| Compound | Space group | Method | Elastic constant (C11) [GPa] | Elastic constant (C12) [GPa] | Elastic constant (C13) [GPa] | Elastic constant (C22) [GPa] | Elastic constant (C23) [GPa] | Elastic constant (C33) [GPa] |
|---|---|---|---|---|---|---|---|---|
| C12H12N10NiO4S2 | P-1 | r2SCAN+rVV10 | 23.4 | 12.5 | 13.7 | 30.8 | 15.5 | 34.6 |
| LaNb3O9 | P21/m | DFT (r2SCAN) | 246 | 60.6 | 115 | 319 | 40.4 | 209 |